Calculated properties

Formula & Symmetry & Case & Theory & A$_{iso}$(¹³C) [MHz] & Dipolar part of the ¹³C hyperfine interaction, (A∥ − A$_{iso}$)/2 [MHz] & Integrated spin magnetization in the atom's Voronoi volume [electrons] \\
\hline
cubic diamond (carbon) & - & substitutional tungsten (WC), charge -1, spin 1/2, about D2d symmetry, nucleus: C with 4 C at 1.50 to 1.56 Å, 2.58 Å from the atom with the most spin, mean of 4 alike & PBEsol on HSE06 geometries & 61.2 & 2.23 & 0.024 \\
4H-SiC & P63mc & Al on Si's site next to B on Si's site, 4H polytype, charge -1, spin 1/2, on the hexagonal site of Si and the quasi-cubic site of Si, about Cs symmetry, nucleus: C with 1 B at 1.60 Å, 2 Si at 1.86 to 1.87 Å and 1 Al at 2.02 Å, 3.19 Å from the atom with the most spin & DD-PBE0 on HSE06 geometries & 13.6 & 6.23 & 0.060 \\